[r2SCAN] ThAu2Si2 (I4/mmm): net magnetic moment μ = 0.0 μB per atom